Calculated properties

According to a learned potential, on a structure that the potential relaxed and DFT didn't, monoclinic FeBiPbS4 (space group P2/c, no. 13) has a V_MLIP (MLIP-relaxed geometry, not DFT-relaxed) of 24.31 Å^3/atom, a MLIP formation energy (MLIP-relaxed structure, no DFT relaxation) of -0.352 eV/atom and a machine-learned force field energy above the hull of competing phases (MLFF-optimised geometry, not optimised by DFT) of 125 meV atom⁻¹. At the a learned potential, on a structure that the potential relaxed and DFT didn't level, monoclinic ReTiPb2O6 (space group C2/m, no. 12) shows a V_MLIP (MLIP-relaxed geometry, not DFT-relaxed) of 12.28 Å^3/atom, a MLIP formation energy (MLIP-relaxed structure, no DFT relaxation) of -1.863 eV/atom and a machine-learned force field energy above the hull of competing phases (MLFF-optimised geometry, not optimised by DFT) of 71 meV atom⁻¹. At the a learned potential, on a structure that the potential relaxed and DFT didn't level, monoclinic La3CNCl2 (space group P2/m, no. 10) shows a V_MLIP (MLIP-relaxed geometry, not DFT-relaxed) of 23.46 Å^3/atom, a MLIP formation energy (MLIP-relaxed structure, no DFT relaxation) of -1.557 eV/atom and a machine-learned force field energy above the hull of competing phases (MLFF-optimised geometry, not optimised by DFT) of 142 meV atom⁻¹. According to a learned potential, on a structure that the potential relaxed and DFT didn't, orthorhombic BeLiSi (space group Fmmm, no. 69) has a V_MLIP (MLIP-relaxed geometry, not DFT-relaxed) of 12.15 Å^3/atom, a MLIP formation energy (MLIP-relaxed structure, no DFT relaxation) of -0.035 eV/atom and a machine-learned force field energy above the hull of competing phases (MLFF-optimised geometry, not optimised by DFT) of 112 meV atom⁻¹.